crystal, system, theory, remark, result
V_O + F near the interface of a-HfO₂ on a-SiO₂, "z = 1.2 Å into amorphous HfO₂, with z = 0 at interface 1", r2SCAN, one site in one model; shallow levels aren't counted; includes a wider rearrangement of the stack, charge state stable throughout the band gap of amorphous HfO₂ 1 e
β-silicon nitride, "C_{N}–C_{Si} center, charge state -3, at the N site coordinated by 3 Si at 1.73–1.74 Å", r2SCAN, such values missed their lab check, initial-state N 1s core-level shift ΔEB with respect to the perfect crystal for the atom at 1.8 Å from the defect centre -0.78 eV; initial-state N 1s core-level shift ΔEB with respect to the perfect crystal for the atom at 2.5 Å from the defect centre -3.77 eV; initial-state N 1s core-level shift ΔEB with respect to the perfect crystal for the atom at 2.7 Å from the defect centre -2.91 eV; initial-state N 1s core-level shift ΔEB with respect to the perfect crystal for the atom at 2.9 Å from the defect centre -1.58 eV; initial-state N 1s core-level shift ΔEB with respect to the perfect crystal for the atom at 3.1 Å from the defect centre -1.10 eV; initial-state N 1s core-level shift ΔEB with respect to the perfect crystal for the atom at 3.3 Å from the defect centre -1.59 eV
H(ads) on Ir(111) predosed with B to 21.3 atoms per nm², in-plane cell area 1.03 nm², RPBE//rev-vdW-DF2, the same calculation in rev-vdW-DF2 missed its lab check on clean surfaces; the surface itself rearranges; the search may have missed a lower arrangement of the layer, E_f [reference species: H₂(g)] -1.04 eV; ΔΔE_ads vs. clean surface (positive = weaker binding) -0.66 eV
gas-phase reaction Ag(tfac) → Ag + tfac, tfac: trifluoroacetylacetonato, a collision-limit estimate on ωB97M(2)//PBE0-D3(BJ), not checked against measurements, upper bound on log10(k∞/s⁻¹) at 200 °C -11.9; upper bound on log10(k∞/s⁻¹) at 300 °C -6.9; upper bound on log10(k∞/s⁻¹) at 400 °C -3.4
reaction Ir(C2H4)(Cp)* → Ir(Cp)* + C2H4* on Si-terminated IrSi(011) (axes b < a < c), -, rev-vdW-DF2, this method puts whole depositions too far uphill, "surface reaction energy ΔE, each adsorbate in its own cell -0.88 eV"
gas-phase reaction Ga(SiH3)3 → Ga(SiH3)2 + SiH3, -, a collision-limit estimate on PBE0-D3(BJ), not checked against measurements, upper bound on log10(k∞/s⁻¹) at 200 °C -11.8; upper bound on log10(k∞/s⁻¹) at 300 °C -6.6; upper bound on log10(k∞/s⁻¹) at 400 °C -3.0
bare Mo(110), "reaction Ta(NMe2)5 → Ta(NMe2)4* + NMe2* (Ta(NMe2)5 = pentakis(dimethylamido)tantalum), 1.12 nm² cell", r2SCAN+rVV10, this method missed its lab check on barriers; the adsorbed molecule has a nearly broken bond; the saddle covers only part of the step, reaction barrier from the adsorbed state 1.38 eV
"initially bare Al(111), after adsorbing 4.8 I per nm²", "reaction I(g) → I(surface), 0.83 nm² cell", rev-vdW-DF2//r2SCAN+rVV10, r2SCAN+rVV10 missed its lab check, "integral reaction energy at this coverage, averaged from zero coverage -2.51 eV"
"monoclinic (P21/c) HfO₂ with Zr on 75% of cation sites, the dopants filling adjacent cation planes in turn, normal to the polar phase's b axis", "no applied stress or strain, modeled with a Zr₂₄Hf₈O₆₄ cell", HSE06 on r2SCAN+rVV10 geometries, not checked against measurements, total energy difference with respect to the polar Pca2_1 polymorph -63.8 meV per formula unit
V_O near the a-HfO₂/a-In₃GaZn₂O₈ interface, "2.0 Å into the amorphous In3GaZn2O8 from interface 2, total charge +1, reaction: H in the O vacancy → the vacancy + H on a nearby anion", HISS, one path at one site in one model; may include a change elsewhere in the stack; not checked against measurements, Ea (forward) 1.62 eV; reverse barrier 1.11 eV; reaction energy ΔEr (EFS − EIS) 0.51 eV
monoclinic arsenic telluride, "In_{As}, at the 4i position with 6 Te nearest neighbours at 2.87 Å on average", r2SCAN+rVV10, -, "net atomic charge of In from Bader analysis, defect charge state 0 0.89 e"
amorphous InGaZnO4 (cooled at 3 K/ps), "Ga atom (bonded to 4 O; 3.38 Å from the defect) at interstitial H (charge -1; as a hydroxyl; nearest metals Ga at 2.4 Å, Zn at 2.5 Å, Zn at 2.9 Å, Zn at 2.9 Å and Ga at 3.1 Å)", r2SCAN, "such values missed their lab check; a learned potential made the glass; metals trap two of the electrons, and in HSE06 such forms are almost never as stable as charge +1", quadrupole interaction constant C_Q of the ⁷¹Ga nucleus 8.0 MHz; quadrupolar asymmetry parameter ηQ 0.49
the gas-phase dissociative ionization e⁻ + SiMe3(dmae) → SiMe3 + dmae⁺ (rearranged) + 2 e⁻, dmae: 2-dimethylaminoethoxo, ωB97M-V//ωB97X-D3(BJ), not checked against measurements, thermochemical onset at 0 K 9.95 eV
OH-terminated α-quartz SiO₂(0001) with 9.7 OH nm⁻² as geminal silanols, "Al atom (bonded to 3 C, and to O of the surface) of intact adsorbed AlEt3, at a coverage of 0.70/nm²", PBEsol ΔSCF on r2SCAN+rVV10 geometries, "its lab check passed, but had no case like this; its calibration, in a metal, may not carry over", "Al 2p3/2 binding energy (referenced to the vacuum level of the adsorbate-free surface, calibrated to one measured line) 77.58 eV"
gaseous Ge(OH)(OtBu)⁻, "doublet, anion of: (tert-butoxo)(hydroxo)germanium", ωB97X-D3(BJ), -, Ge partial atomic charge (Hirshfeld) -0.19 e; total Hirshfeld charge on the hydroxido ligand -0.34 e; t-butoxide ligand charge (Hirshfeld) -0.47 e; unpaired spin population on germanium from Hirshfeld analysis 0.80; Hirshfeld fragment spin population ρ_spin of the hydroxo ligand 0.08; Hirshfeld spin on the OC(CH3)3 fragment 0.12
W(110) with 0.9 Br per nm² on its terrace, "etch step *WBr2 + *Br → WBr3(g) (the W is an adatom, and takes Br from the terrace), 1.13 nm² cell", rev-vdW-DF2//r2SCAN+rVV10, not checked against measurements; the open-shell product is less sure, "overall activation energy with desorption included, taken as the largest climb from any state to a later one 6.98 eV"